{"formula": "orthorhombic Y3Se2S", "sg": "Immm", "case": "(150) facet", "xc": "r2SCAN", "surface energy [J/m²]": 0.71}
{"formula": "orthorhombic MgNbB4", "sg": "Pmma", "case": "(010) facet", "xc": "r2SCAN", "work function [eV]": 3.88}